DFT results

With r2SCAN molecular dynamics, we obtain for one impact of a neutral 14.3 eV Xe atom on bare Pt(111) (incident at 45° from the normal, on a line that passes 1.59 Å from Pt at the top and 1.69 Å from Pt at the top, slab at 0 K) (remark: not checked against measurements; one trajectory, not a mean) an exit energy of the reflected Xe of 8.24 eV, a ratio of outgoing to incoming kinetic energy for scattered xenon of 57.6 %, an angle of emergence of the backscattered Xe from the normal of 53 degrees and a scattering angle of reflected Xe relative to the incident direction of 82 degrees.